First-principles data

Compound; Symmetry; Method; Mean electron mass [electron masses]
ordered Ba₀.₅Ca₁.₅Ge; Pmc2₁; DFT-r2SCAN; 0.28
C₄H₄CdN₁₀; Pbcn; r²SCAN+rVV10; 4.40